## GaMgF5 (C2221), gap: G0W0, wavelength: 157, thickness: 500
r2SCAN with independent particles and G0W0's gap, where absorption reaches 1 per μm results
remark: by direct transitions alone, 0.12 eV above the indirect gap
photon energy at α = 1 × 10⁴ cm⁻¹: 11.17 eV

## TiTaO4 (I41md), gap: HSE06, wavelength: 589, thickness: 500
r2SCAN+U with independent particles and HSE06's gap, where absorption reaches 1 per μm results
remark: 0.36 eV above the gap
photon energy at α = 1 × 10⁴ cm⁻¹: 2.44 eV